First-principles data

With r²SCAN, we obtain for a Ga atom (neighbours O at 1.83, 1.85, 1.85 and 1.86 Å; nearest metal Zn at 3.13 Å; 3.06 Å from the defect) at interstitial H (charge 0; as H on metal; nearest metals Zn at 1.7 Å, In at 2.1 Å, Ga at 2.7 Å, Zn at 2.8 Å and Ga at 3.0 Å) in a-InGaZnO<sub>4</sub> (cooling rate 270 K/ps) (remark: a learned potential made the glass; the structure isn't a minimum in HSE06; this form is never the stable one in HSE06) a local s spin magnetization inside the PAW sphere of -0.001 electrons, a p-orbital spin population in the atom's PAW sphere of -0.003 electrons and a d-orbital spin population in the atom's PAW sphere of 0.001 electrons.